Calculated properties

Formula; Space group; Method; Remark; E_f [eV per atom]
Al2B2PAs3; Cm; LDA; doubtful: it includes the strain energy of another functional's geometry; -0.08